Calculated properties

Within GW (G0W0@r2SCAN), TiNb<sub>2</sub>O<sub>7</sub> (titanium niobium oxide) (Cm) (start: r²SCAN) is found to have a calculated energy band gap of 3.7 eV.

Within PBE, B1 F3 Mg3 O3 (P6<sub>3</sub>/m) is found to have a calculated energy band gap of 5.4 eV.